Simulation summary

[rev-vdW-DF2] Al(CH3)2_ads + MoOCl3_ads → Al(CH3)2Cl_ads + MoOCl2_ads over Mo(110) (remark: this method missed its lab check; further bonds break past the saddle): activation energy relative to the separately adsorbed reactants = 0.13 eV
[rev-vdW-DF2] cyclo[C(C)CHCHCHCH]_ad + O_ad → cyclo[C(C)CCHCHCH]_ad + OH_ad on the (0001) surface of Ru (remark: this method missed its lab check): activation energy relative to the separately adsorbed reactants = 1.82 eV